DFT results

Crystal	Symmetry	System	Functional	Remark	Result
amorphous InGaZnO4 (cooled at 270 K/ps)	-	O atom (neighbours Ga at 1.92 Å (which has 4 O), Zn at 2.03 Å (4 O), Zn at 2.07 Å (3 O), In at 2.12 Å (5 O); 2.48 Å from the defect) at an O vacancy (charge 0; the missing O was bonded to 2 In and 1 Zn; nearest metals Zn at 1.7 Å, In at 1.9 Å, In at 2.4 Å, Zn at 2.9 Å and Zn at 3.1 Å)	LAK ΔSCF on r2SCAN geometries	not checked against measurements; a learned potential made the glass	O 1s core-level shift (CLS) from the mean O binding energy in the pristine film 0.51 eV
the gas-phase dissociative electron attachment e⁻ + WO2(NMe2)2 → WO2(NMe2) + NMe2⁻	-	-	B2GP-PLYP-D3(BJ)//ωB97X-D3(BJ)	not checked against measurements	thermochemical threshold at 0 K 3.54 eV
Ga-substituted Co(0001) with 25% Ga in the first atomic layer	-	-	RPBE	the added element's arrangement is assumed	d-band center of surface-layer Co relative to the Fermi level -1.43 eV
one K atom on suspended single-layer 1H-MoS₂ with a pair of neighbouring V_S in the upper face	-	where it lands from below	r2SCAN+rVV10	-	Q_B(K) 0.90 e; Hirshfeld magnetic moment of K 0.00 Bohr magnetons; total spin magnetic moment 1 Bohr magnetons; r_min(K–S) 3.08 Å
the 180° domain wall on (010) in polar orthorhombic (Pca21) Hf0.944Ti0.056O2	-	with the tetragonal pattern kept and the polar layers in register, one random arrangement of 216 sites	r2SCAN+rVV10	-	mean bond length d_av of Hf away from the domain wall 2.142 Å; mean bond length d_av of Ti away from the domain wall 2.077 Å; ⟨d(Hf)⟩ at the DW 2.160 Å
the gas-phase dissociative electron attachment e⁻ + SeOCl2 → SeCl2 + O⁻	-	-	PBE0-D3(BJ)//ωB97X-D3(BJ)	not checked against measurements	thermochemical threshold at 0 K 2.28 eV
α-cristobalite SiO2(101) with 4.9 single silanols per nm²	-	reaction O-HfI3* + H2O → O-HfI2(OH)* + HI (co-reactant's ligand exchange; following O-H* + HfI4 → O-HfI3* + HI; the grafted Hf is bonded to one O and one OH of the surface), 1.63 nm² cell	transition-state theory on RPBE//r2SCAN+rVV10	r2SCAN+rVV10 missed its lab check on barriers; the products lie above the transition state	log₁₀ of the first-order rate constant for reaction from the adsorbed state, in s⁻¹, at 400 °C 7.2
an O vacancy with added H near the interface of amorphous Al2O3 on amorphous InGaZnO4	-	2.4 Å into the amorphous InGaZnO4 from interface 1	DFT-HSE06	one site in one model; a nearby site is lower; a lower state of another sort isn't counted; a lower structure may be missing; the passivant doesn't stay bonded at the defect; includes a wider rearrangement of the stack; not checked against measurements	energy of reaction for passivation, atoms referenced to H₂ molecules, Fermi energy at midgap of a-InGaZnO₄ (negative = exothermic) -2.45 eV
thermal ALD of Mo on Mo(110) from MoI4, then HCHO	-	doses: 10 Pa for 2 s then 100 Pa for 10 s, with 5 s purges	a mean-field microkinetic model on rev-vdW-DF2 (worse than guessing on published processes)	this model missed its lab check; saturation is unsure, as dense layers rebuild the surface; no growth of Mo, with solid C favoured; that may be false, as this functional puts deposition too far uphill	net Mo deposition per ALD cycle at 100 °C 0.00 atoms/nm²; net Mo deposition per ALD cycle at 200 °C 0.00 atoms/nm²; net Mo deposition per ALD cycle at 300 °C 0.00 atoms/nm²
interstitial H near the interface of SiO2 on Si(001) under 1.5% biaxial compression	-	0.5 Å into the amorphous SiO2 from interface 1, bonded to 1 Si at charge +1, bonded to 1 Si at charge -1	DFT-r2SCAN	one site in one model; one charge is only metastable; a lower state of another sort isn't counted; the same calculation in HSE06 missed its lab check	thermodynamic charge-state transition energy (+1/-1) from the top of the silicon valence band 1.07 eV
a shorted capacitor of wurtzite Al0.67Sc0.33N (0001) between Ta-ended TaC(111) electrodes	-	8 cation planes thick, ordered alloy with zigzag chains of the rarer cation, rock-salt TaC strained to fit the film, abrupt single-domain model, planes counted from the interface that the polarization points away from	r2SCAN+rVV10	not checked against measurements	out-of-plane polar off-centering of cations relative to anions in cation plane 1 0.45 Å; out-of-plane polar off-centering of cations relative to anions in cation plane 2 0.46 Å; out-of-plane polar off-centering of cations relative to anions in cation plane 3 0.45 Å; out-of-plane polar off-centering of cations relative to anions in cation plane 4 0.45 Å; out-of-plane polar off-centering of cations relative to anions in cation plane 5 0.45 Å; out-of-plane polar off-centering of cations relative to anions in cation plane 6 0.45 Å
CH₃CHCH* dissociation to CH₃CCH* + H* at the (101̄5) surface of ruthenium	-	-	RPBE//rev-vdW-DF2	-	activation barrier relative to the adsorbed reactant 0.16 eV
one hydrogen atom introduced into the amorphous MoN structure	-	in one cell, at the most stable site, with nearby atoms N 1.03, N 2.16, Mo 2.34 Å away	DFT-r2SCAN	a learned potential made the glass	H vib. freq. (lowest of 3, fixed host) 802 1/cm; H local vibrational mode (LVM) frequency (middle of three, fixed host) 999 1/cm; ω_max of the three H vibrational modes in the frozen-host approximation 3180 1/cm
elemental silver	Fm3̄m	vacancy-mediated jump of one Mn solute atom into an adjacent vacant Ag site, 2.9 Å jump with fractional vector 0, 0.5, 0.5	RPBE	not checked against measurements	saddle-point energy relative to the initial state 0.51 eV
wurtzite AlN with Mg on 25% of the cation sites and Si on 25% of the cation sites	-	stress-free, one quasi-random Al24Mg12Si12N48 cell, uniform polarization reversal through the layered hexagonal structure	r2SCAN+rVV10	this method missed its lab check; real films switch at far lower fields	intrinsic coercive field for forward switching, from the steepest slope of the energy path 35.2 MV/cm; intrinsic coercive field from the maximum slope of the switching path, backward 33.5 MV/cm
amorphous HfO₂ with 6.7 OH/nm²	-	reaction Hf(NMe2)4 → HfC8H24N4(H)* (in which the surface's O-H bond parts, with what it took from the surface in brackets; Hf(NMe2)4 = tetrakis(dimethylamido)hafnium), 1.19 nm² cell, gas at 10 Pa	transition-state theory on optB88-vdW//r2SCAN+rVV10	r2SCAN+rVV10 missed its lab check on sticking probabilities; from a constrained structure, not a true saddle; includes a rearrangement of the surface; one patch of a glass that a learned potential made; with estimated vibrations	log k (base 10, k in s⁻¹) for the surface reaction from the adsorbed state at 250 °C 12.7
the reaction AlH2(N(CH3)3)* → AlH(N(CH3)3)* + H* on Al-terminated Al3Ti(110)	-	-	rev-vdW-DF2	-	stretched Al-H bond length in the TS geometry (bond breaking) 2.09 Å; ν‡ (magnitude of the imaginary frequency, fixed slab) 86 1/cm; Bader charge on the adsorbate in the transition state (net) -0.87 e; ΔE_ZPE‡ for the forward reaction -0.06 eV
diamond cubic silicon	Fd3̄m	Hᵢ–Au(Si), charge 0, spin 1, about Cs symmetry	PBEsol on HSE06 geometries	the ground state is unsure	integrated spin density summed over all Au sites 0.26 electrons; integrated spin density summed over all H sites 0.04 electrons; integrated spin density summed over all Si sites 1.70 electrons
reaction Ta(N(CH3)2)2* + H* → Ta(N(CH3)2)* + HN(CH3)2* on N-terminated ε-TaN(10-11)	-	-	harmonic transition-state theory on rev-vdW-DF2	this method missed its lab check on barriers; the saddle is only one stage's, and another may be higher; DFT didn't follow the whole path	log10 of the forward rate constant in s⁻¹ at 200 °C, per site at unit coverages -9.1; log10 of the forward rate constant in s⁻¹ at 300 °C, per site at unit coverages -5.3; log10 of the forward rate constant in s⁻¹ at 400 °C, per site at unit coverages -2.6; log10(k_rev/s⁻¹) at 300 °C, per site at unit coverages 4.0
gas-phase reaction Cu(hfac)(CO) → Cu(hfac) + CO	-	hfac: hexafluoroacetylacetonato	a collision-limit estimate on r2SCAN-D4//PBE0-D3(BJ)	not checked against measurements	upper bound on log10(k∞/s⁻¹) at 200 °C -4.5; upper bound on log10(k∞/s⁻¹) at 300 °C -0.6; upper bound on log10(k∞/s⁻¹) at 400 °C 2.1
orthorhombic ScRuSi	-	-	DFT-HSE06	not checked against measurements	ballistic conductance per unit area across the (001) plane 0.532 ×10¹⁵ S/m²; ballistic conductance per unit area across the (100) plane 0.374 ×10¹⁵ S/m²; ballistic conductance per unit area across the (010) plane 0.639 ×10¹⁵ S/m²; ballistic conductance per unit area across the (110) plane 0.579 ×10¹⁵ S/m²; ballistic conductance per unit area across the (101) plane 0.468 ×10¹⁵ S/m²; ballistic conductance per unit area across the (011) plane 0.641 ×10¹⁵ S/m²
SiH₂F₂ adsorbed on the Si-terminated CoSi₂(111) surface	-	-	detailed balance with unit sticking on r2SCAN+rVV10//rev-vdW-DF2	the same calculation in rev-vdW-DF2 missed its lab check on binding energies	desorption rate constant at 200 °C, log10(k/s⁻¹) 13.0; desorption rate constant at 300 °C, log10(k/s⁻¹) 13.3; desorption rate constant at 400 °C, log10(k/s⁻¹) 13.4
amorphous In-Zn oxide (In:Zn = 1:5)	-	O atom (bonded to 4 Zn; to 1 In and 4 Zn without the defect; 2.95 Å from the defect) at interstitial H (charge -1; as a hydroxyl; nearest metals Zn at 2.3 Å, Zn at 2.4 Å, Zn at 2.4 Å, Zn at 2.5 Å and In at 2.8 Å)	DFT-r2SCAN	such values missed their lab check; a learned potential made the glass; it may ionize in a larger cell; metals trap two of the electrons, and in HSE06 such forms are almost never as stable as charge +1	oxygen-17 quadrupolar coupling C_Q -1.19 MHz; electric field gradient asymmetry parameter 0.89
arsenic selenide	C2/m	In(As) center, on the 4i site with 6 Se neighbours at a mean 2.68 Å	r2SCAN+rVV10	-	Bader charge on In for defect charge state q = 0 1.23 e
Al-site vacancy at the Al/Cu-terminated (001) facet of CuAl (C2/m)	-	ideal cut, lowest-energy termination, cell with β = 125°	DFT-r2SCAN	this method missed its lab check on pure metals' adatoms; its lowest form is Cu vacancy plus Cu on Al's site	E_m (∥ [01̄0]) 0.99 eV; activation energy Q for [01̄0] diffusion, formation plus migration, at exact stoichiometry and 300 °C 1.93 eV; saddle-point energy for hopping along [01̄0], referenced to the unreconstructed defect 0.77 eV
N in an interstitial site at the (111) twin boundary of MnP-structured NiSi	-	one solute atom per 1.14 nm²	DFT-PBEsol	not checked against measurements; the cut leaves faces that lie above the crystal's plain ones	free-surface minus interface segregation energy per solute atom (Rice-Wang, negative = embrittling), with the solute at its as-cleaved surface site 0.05 eV
CH₃CHC(O)CHCHCHCH* dissociation to CH₃CHC(O)CHCHCHC* + H* at the (111) surface of rhodium	-	-	optB88-vdW//rev-vdW-DF2	the same calculation in rev-vdW-DF2 missed its lab check	activation barrier relative to the adsorbed reactant 0.46 eV
pseudomorphic Au overlayer on Pt(110)	-	2 monolayers	r2SCAN+rVV10	the slab's magnetism may be an artefact	vacuum level relative to the Fermi level 5.11 eV; minimum first-layer–substrate Pt distance 2.86 Å; atoms-in-molecules (AIM) charge per atom of the first layer 0.04 e; layer-resolved Hirshfeld spin moment per atom of the top layer, absolute value 0.01 Bohr magnetons; top-layer d-band center, ε_d − E_F -3.43 eV
amorphous 1:1:2 indium-gallium-zinc oxide	-	O atom (neighbours Ga at 1.89 Å (which has 4 O), Zn at 1.97 Å (5 O), Zn at 2.06 Å (4 O), In at 2.63 Å (6 O); 2.02 Å from the defect) at an O vacancy (charge +2; the missing O was bonded to 2 In and 2 Zn; nearest metals Zn at 2.0 Å, In at 2.4 Å, In at 2.4 Å, Zn at 3.0 Å and Ga at 3.4 Å)	DFT-r2SCAN	not checked against measurements; a learned potential made the glass; includes a lasting rearrangement of the glass; without the cell's charged background, about 0.2 eV higher per unit of positive charge; with the core hole its sign may differ	initial-state O 1s core-level binding energy shift relative to the O average in the defect-free film 0.35 eV; initial-state O 1s core-level binding energy shift relative to the same atom in the defect-free structure 0.93 eV
V_Cu at the fcc Cu(111) surface	-	ideal cut	r2SCAN + transition-state theory with r2SCAN vibrations	this method missed its lab check on pure metals' adatoms	lg D_defect (D in cm²/s, 300 °C) -8.6; lg(δD_s) for surface mass transport (δD_s in cm³/s, 100 °C) -31.2; lg(δD_s) for surface mass transport (δD_s in cm³/s, 300 °C) -23.6; lg(δD_s) for surface mass transport (δD_s in cm³/s, 400 °C) -21.5
reaction FeF(CO)₂(g) + e⁻ → Fe(CO)₂⁻(g) + F(g)	-	-	r2SCAN-D4//ωB97X-D3(BJ)	not checked against measurements; a ground state's spin is unsure	thermochemical threshold at 0 K 4.03 eV
amorphous 10:1:1 indium-gallium-zinc oxide	-	O atom (bonded to 4 In; 3.92 Å from the defect) at an O vacancy holding one H (charge -1; as H on metal; the missing O was bonded to 3 In; nearest metals In at 2.1 Å, In at 2.2 Å, In at 2.4 Å, Ga at 2.9 Å and In at 3.5 Å)	HSE06 on r2SCAN geometries	such values missed their lab check; a learned potential made the glass; it may ionize in a larger cell; metals trap two of the electrons, and in HSE06 such forms are almost never as stable as charge +1; includes a lasting rearrangement of the glass	oxygen-17 quadrupolar coupling C_Q 2.06 MHz